When the neutral N vacancy in Li₁₃Zn₁₁N₁₂ (P3m1) is calculated with r2SCAN, the change of the net moment by a vacancy is 0.00 μB.
When a neutral Te vacancy in Ge3MoTe3O2F16 (C2) is calculated with r2SCAN+rVV10, the change of the net moment by a vacancy is 0.00 μB.
When the neutral O vacancy in NiIr₂O₆ (P321) is calculated with r2SCAN, the change of the net moment by a vacancy is -1.58 μB.
When the neutral Cl vacancy in CsZr₆BCl₁₄ (Cmce) is calculated with r2SCAN+rVV10, the change of the net moment by a vacancy is 0.93 μB.